## orthorhombic MgFeSnO4 [Imma]
r2SCAN+U results
volumetric mass density: 5.26 g/cm^3